First-principles data

tetragonal Zr2FePdBi2 in I-42d
functional: r2SCAN shifted to the HSE06 gap
refractive index in the long-wavelength limit: 4.38
clamped-ion dielectric permittivity ε(∞): 19.2
RI at 589 nm: 5.82
optical birefringence (λ → ∞): 0.007
refractive-index anisotropy at 589 nm: 0.175
direct-transition absorption onset at α = 1 × 10⁴ cm⁻¹: 1.65 eV